Q: What does r2SCAN+rVV10 give for Ga₂Se in P-3m1?
A: The net moment is 0.00 μB/atom.